DFT results

Task: estimate the HISS result for hexagonal NbC (space group No. 187).
Answer: mean density of states in a window of roughly ±0.2 eV centred on EF 0.638 states/eV per atom, average band velocity magnitude at EF 4.287 10⁵ m/s, shear modulus (VRH average) 114.7 GPa, Hill-averaged Young's modulus 306.1 GPa, total energy with respect to the NaCl-type structure 518.0 meV atom⁻¹ and Poisson's ratio νH in the Hill approximation 0.335
In experiments on NbC (Fm-3m), the Young's modulus is 580 GPa and the Poisson's ratio is 0.22 (298 K). In experiments on NbC (cubic, Fm-3m), the shear modulus is 200 GPa (293 K).